## ordered Hf$_{0.75}$Ti$_{0.25}$O$_2$ [Immm]
DFT-r2SCAN results
density: 8.191 g/cm³
mean distance to the nearest neighbour: 2.015 Å
lattice constant a: 6.314 Å
lattice constant b: 6.756 Å
lattice constant c: 6.761 Å
mean distance from the Ti site to its 6 nearest neighbours: 1.988 Å

## BaGaPdZn$_2$ [Imm2], pressurized to 2 GPa
DFT-r2SCAN results
density of states within about 0.2 eV of the Fermi level: 0.443 states/eV per atom

## GaMg2Ge [R3m]
HISS results
calculated band gap: 0.00 eV

## AgZnZr$_6$ [Pm$\bar{3}$]
DFT-HSE06 results
volume: 21.1 Å³/atom

## Ag$_3$Al$_2$Au$_3$ [P$\bar{6}$2m]
DFT-r2SCAN results
density of states within about 0.2 eV of the Fermi level: 0.217 states/eV per atom

## Ca2NbN3 [C2/c]
DFT-r2SCAN results
hole mass (harmonic mean over directions): 0.587 m_e

## ordered Ba$_{0.2}$Ca$_{0.8}$O [C2/m]
DFT-r2SCAN results
mean electronic relative permittivity: 3.650
long-wavelength refractive index (mean over directions): 1.911

## Ag$_3$BaLa$_2$ [P4/mmm]
WC results
calculated band gap: 0.00 eV